Calculated properties

Compound & Symmetry & Case & Method & Remark & Formation energy [eV] \\
\hline
Ta2Sn3SSe9 & P1, triclinic & V_Se⁰ (site 9 of 9), 30-atom supercell, elemental reference states & PET-MAD-S 1.6+D3(BJ) (machine-learned potential) & - & 1.6 \\
Hf5S2Se6Te2 & P3m1, trigonal & V_Te⁰ (site 2 of 2), 45-atom supercell, elemental reference states & rVV10 & - & 2.5 \\
Ta3GeN & Cmcm & neutral Ta vacancy (17-fold site), 30-atom cell, from the pure elements & PET-OMAD-S (machine-learned potential) & - & 1.6 \\
Fr2Se3 & Cc & neutral O interstitial, 30-atom cell, Se-rich & PBEsol & - & -1.2 \\
Ta2W5Mo & Pbam & neutral Ta vacancy, 32-atom cell, from the pure elements & r2SCAN & - & 5.2 \\
A-site-ordered perovskite AgCu3V4O12 & - & Ag_V⁰, 40-atom supercell, elemental reference states & HSE06 & doubtful: it includes the strain energy of another functional's geometry & 8.9 \\
In3GaAl2As6 & Cm, monoclinic & V_Al⁰ (site 1 of 2), 36-atom supercell, elemental reference states & PBEsol & doubtful & 3.8 \\
Na3Ca2TaO6 & Fddd, orthorhombic & V_Ca⁰, 24-atom supercell, elemental reference states & BLYP & doubtful: it includes the strain energy of another functional's geometry & 8.8 \\
YSc5AlN7 & Cm, monoclinic & Y_Sc⁰ (site 4 of 5), 28-atom supercell, elemental reference states & LDA & doubtful: it includes the strain energy of another functional's geometry & 0.6 \\
ZrPtIn5 & P4/mmm, tetragonal & C_i⁰, 28-atom supercell, elemental reference states & r²SCAN+SOC & doubtful: it includes the strain energy of another functional's geometry & 2.7 \\
Ga6Al2P3As5 & Pm, monoclinic & V_P⁰ (site 2 of 3), 32-atom supercell, elemental reference states & HSE06 & doubtful: it includes the strain energy of another functional's geometry & 3.8 \\
Ga3AsSb2 & Pmm2, orthorhombic & V_As⁰, 24-atom supercell, elemental reference states & PET-OMat-S (machine-learned potential) & doubtful: a label or description may not fit the structure that was computed & 2.5 \\
TiSn3S5Se3 & P1, triclinic & V_S⁰ (site 2 of 5), 24-atom supercell, elemental reference states & r²SCAN+D3(BJ) & - & 1.7 \\
MoCuAl4 & I4/mmm, tetragonal & V_Cu⁰, 24-atom supercell, elemental reference states & LDA & - & 1.2 \\
SrCaPd4In2 & P-6m2, hexagonal & Ca_Sr⁰, 32-atom supercell, elemental reference states & PBEsol & - & 0.0 \\
Ti4Ir3 & P-1 & neutral Ti vacancy (site 5 of 5), 28-atom cell, Ti-rich & r²SCAN+SOC & doubtful: it includes the strain energy of another functional's geometry & 2.6 \\
Ru3IrCu2Al6 & P4mm, tetragonal & V_Ru⁰ (site 3 of 3), 48-atom supercell, elemental reference states & r2SCAN & - & 1.7 \\
FeRhPdZn & F-43m & neutral Rh vacancy, 32-atom cell, from the pure elements & r2SCAN & - & 1.5 \\
Pd5CuSn2 & Pbam & neutral N interstitial, 32-atom cell, from the pure elements & LDA & doubtful: it includes the strain energy of another functional's geometry & 2.0 \\
Ru6CoCuAl8 & P4/mmm & neutral Co-on-Ru antisite (site 3 of 4), 32-atom cell, from the pure elements & LDA & doubtful: it includes the strain energy of another functional's geometry & 0.1 \\
In6AlAs4Sb3 & R3m, rhombohedral & V_Sb⁰ (next to 1 Al and 3 In), 42-atom supercell, elemental reference states & LDA & doubtful: it includes the strain energy of another functional's geometry & 2.4 \\
Y5Rh2Au & Fmmm, orthorhombic & V_Rh⁰, 32-atom supercell, elemental reference states & optB88-vdW & doubtful: it includes the strain energy of another functional's geometry & 2.7 \\
NbNi2Al & P6_3/mmc, hexagonal & V_Al⁰, 32-atom supercell, elemental reference states & HSE06 & doubtful: it includes the strain energy of another functional's geometry & 3.7 \\
HfCuGeSi & P4/nmm & neutral Ge vacancy, 32-atom cell, from the pure elements & SevenNet-l3i5 (machine-learned potential) & - & 0.8 \\
SrPt3P & C2/m, monoclinic & V_Sr⁰, 30-atom supercell, elemental reference states & HSE06 & doubtful: it includes the strain energy of another functional's geometry & 3.8 \\
RbYIn2Cl6 & R3, rhombohedral & Y_i⁰, 30-atom supercell, elemental reference states & PBEsol & - & 0.0 \\
Ta3W3C2N4 & P3m1, trigonal & V_Ta⁰ (site 1 of 3), 48-atom supercell, elemental reference states & r2SCAN & - & 3.1 \\
ScFeAl5 & P4/mmm & neutral Al vacancy (11-fold site), 28-atom cell, from the pure elements & PET-OMat-S (machine-learned potential) & - & 2.4 \\
CdSn3Se4 & R-3m, rhombohedral & Se_Sn⁰ (site 2 of 2), 32-atom supercell, elemental reference states & PBEsol & - & 1.7 \\
Sr2LaInTe4 & P2/m & neutral In vacancy, 32-atom cell, from the pure elements & PBEsol & - & 0.5 \\
ordered GaP0.375As0.625 & Cm, monoclinic & P_As⁰ (site 2 of 5), 32-atom supercell, elemental reference states & LDA & doubtful: it includes the strain energy of another functional's geometry & -0.1 \\
TiNiSi4 & C2/m, monoclinic & Ni_Ti⁰, 36-atom supercell, elemental reference states & HSE06 & doubtful: it includes the strain energy of another functional's geometry & 2.0 \\